{"formula": "clean RuAl(110) slab", "case": "C atom (bonded to 3 H and In) of intact adsorbed InMe3, adsorption density 1.00 nm⁻²", "xc": "PBEsol ΔSCF on r²SCAN+rVV10 geometries", "remark": "its lab check passed, but had no case like this; at best metastable, as a reacted form is lower", "core-level C 1s binding energy (from the Fermi level, calibrated to one measured line) [eV]": 283.22}
{"formula": "adsorbate-free Cu (111) facet", "case": "C atom (bonded to H, 2 C and Hf; one of 5 alike) of intact adsorbed HfCp(NMe2)3, adsorption density 0.67 nm⁻²", "xc": "RPBE ΔSCF on r²SCAN+rVV10 geometries", "remark": "its lab check passed, but had no case like this; a charge-transfer final state, so the main line may lie higher", "core-level C 1s binding energy (from the Fermi level, calibrated to one measured line) [eV]": 285.30}
{"formula": "amorphous Al₂O₃ with 7.2 OH groups/nm²", "case": "C atom (bonded to 2 O and C) of intact adsorbed tBuCOOH, adsorption density 0.90 nm⁻²", "xc": "PBEsol ΔSCF on r²SCAN+rVV10 geometries", "remark": "one small patch, and a learned potential made the glass; the surface is metastable, as it has a lower form; less sure, as electrons probably drifted into a level that the hole pulls down", "core-level C 1s binding energy (from the vacuum level of the adsorbate-free surface, calibrated to one measured line) [eV]": 294.48}
{"formula": "amorphous SiO2 with 4.1 Si-CH3 per nm²", "case": "C atom (in CH3; bonded to 3 H, and to Si of the surface) of reacted AlMe3 (split into C2H6Al (on O) and CH3 (on Si)), coverage 0.69 per nm²", "xc": "HSE06 ΔSCF on r²SCAN+rVV10 geometries", "remark": "its lab check passed, but had no case like this; one small patch, and a learned potential made the glass; other products may be lower", "core-level C 1s binding energy (from the vacuum level of the adsorbate-free surface, calibrated to one measured line) [eV]": 289.32}
{"formula": "clean (1̄11)-oriented monoclinic HfO₂ surface", "case": "C atom (in C2H3O2; bonded to 3 H and C) of reacted acetic acid (split into C2H3O2 (on Hf) and H (on O)), adsorption density 0.76 nm⁻²", "xc": "r²SCAN ΔSCF on r²SCAN+rVV10 geometries", "remark": "its lab check passed, but had no case like this; other products may be lower", "core-level C 1s binding energy (from the vacuum level of the adsorbate-free surface, calibrated to one measured line) [eV]": 290.52}
{"formula": "β-Si₃N₄(0001) slab terminated by 6.0 NH₂ and 6.0 NH per square nanometer of surface", "case": "C atom (in C6H15O3Si; bonded to 2 H, O and C; one of 3 alike) of the adsorbed product of the step N-H* + Si(OEt)4 → N-Si(OEt)3* + EtOH, adsorption density 0.67 nm⁻²", "xc": "r²SCAN ΔSCF on r²SCAN+rVV10 geometries", "remark": "its lab check passed, but had no case like this; the product may have lower forms", "core-level C 1s binding energy (from the vacuum level of the adsorbate-free surface, calibrated to one measured line) [eV]": 290.93}
{"formula": "gaseous butanal", "case": "C atom (bonded to H, O and C), isolated molecule", "xc": "PBEsol ΔSCF on r²SCAN+rVV10 geometries", "core-level C 1s binding energy (from the vacuum level, calibrated to one measured line) [eV]": 293.59, "core-level C 1s binding-energy shift (relative to C bonded to 4 H in gaseous CH4) [eV]": 2.75}
{"formula": "adsorbate-free Ru (0001) facet", "case": "C atom (bonded to H, O and C, and to Ru of the surface) of intact adsorbed benzaldehyde, adsorption density 0.99 nm⁻²", "xc": "RPBE ΔSCF on r²SCAN+rVV10 geometries", "remark": "its lab check passed, but had no case like this", "core-level C 1s binding energy (from the Fermi level, calibrated to one measured line) [eV]": 285.05}
{"formula": "adsorbate-free Ir (111) facet", "case": "C atom (in C2H6NSi; bonded to 3 H and N; one of 2 alike) of reacted SiH3(NMe2) (split into C2H6NSi (on Ir) and 3 × H (on Ir)), adsorption density 0.98 nm⁻²", "xc": "r²SCAN ΔSCF on r²SCAN+rVV10 geometries", "remark": "its lab check passed, but had no case like this; other products may be lower; the hole is probably overscreened in this small cell; a charge-transfer final state, so the main line may lie higher", "core-level C 1s binding energy (from the Fermi level, calibrated to one measured line) [eV]": 285.96}
{"formula": "Mo(110) with one threefold-site O atom per two top-layer Mo atoms (2×1 periodicity)", "case": "C atom (bonded to 3 H and C; one of 4 alike) of intact adsorbed SiH3(NiPr2), adsorption density 0.89 nm⁻²", "xc": "PBEsol ΔSCF on r²SCAN+rVV10 geometries", "remark": "its lab check passed, but had no case like this; at best metastable, as a reacted form is lower; the hole is probably overscreened in this small cell", "core-level C 1s binding energy (from the Fermi level, calibrated to one measured line) [eV]": 284.52}
{"formula": "adsorbate-free W (110) facet", "case": "C atom (bonded to H, N and C, and to 2 W of the surface) of intact adsorbed pyridine, adsorption density 0.88 nm⁻²", "xc": "r²SCAN ΔSCF on r²SCAN+rVV10 geometries", "remark": "its lab check passed, but had no case like this", "core-level C 1s binding energy (from the Fermi level, calibrated to one measured line) [eV]": 285.22}
{"formula": "clean Ge(100)-p(2×2) with buckled dimers", "case": "C atom (bonded to 3 H and C) of intact adsorbed EtOH, adsorption density 0.78 nm⁻²", "xc": "r²SCAN ΔSCF on r²SCAN+rVV10 geometries", "core-level C 1s binding energy (from the vacuum level of the adsorbate-free surface, calibrated to one measured line) [eV]": 290.48}
{"formula": "clean Si(100)-p(2×2) with buckled dimers", "case": "C atom (in C4F6, which has no bond to the surface; bonded to F and 2 C; one of 2 alike) of reacted octafluorocyclobutane (split into C4F6 (with no bond to the surface) and 2 × F (on Si)), adsorption density 0.85 nm⁻²", "xc": "r²SCAN ΔSCF on r²SCAN+rVV10 geometries", "remark": "its lab check passed, but had no case like this; other products may be lower; less sure, as electrons probably drifted into a level that the hole pulls down", "core-level C 1s binding energy (from the vacuum level of the adsorbate-free surface, calibrated to one measured line) [eV]": 293.55}
{"formula": "clean hexagonal La₂O₃(0001)", "case": "C atom (in C3H9Si; bonded to 3 H and Si, and to La of the surface) of the adsorbed product of the step SiMe3(NMe2) → SiMe3* + NMe2*, adsorption density 0.83 nm⁻²", "xc": "HSE06 ΔSCF on r²SCAN+rVV10 geometries", "remark": "its lab check passed, but had no case like this; the product may have lower forms; a little less sure, as it converged slowly", "core-level C 1s binding energy (from the vacuum level of the adsorbate-free surface, calibrated to one measured line) [eV]": 288.94}
{"formula": "TiN(111), with a full layer of O in the places of the next N, and H on one O in three", "case": "C atom (in C6H19N2Si, which has no bond to the surface; bonded to 3 H and Si; C-Si 1.84 Å) of reacted SiMe2(NMe2)2 (turned into C6H19N2Si (with H from the slab, with no bond to the surface)), coverage 1.08 per nm²", "xc": "PBEsol ΔSCF on r²SCAN+rVV10 geometries", "remark": "its lab check passed, but had no case like this; an idealized termination; other products may be lower; the hole is probably overscreened in this small cell; a charge-transfer final state, so the main line may lie higher", "core-level C 1s binding energy (from the Fermi level, calibrated to one measured line) [eV]": 285.81}
{"formula": "gaseous bis(acetylacetonato)zinc (Zn(acac)2)", "case": "C atom (bonded to H and 2 C; one of 2 alike), isolated molecular species", "xc": "HSE06 ΔSCF on r²SCAN+rVV10 geometries", "remark": "its lab check passed, but lacked some of these elements", "core-level C 1s binding energy (from the vacuum level, calibrated to one measured line) [eV]": 289.64, "core-level C 1s binding-energy shift (relative to C bonded to 4 H in gaseous CH4) [eV]": -1.21}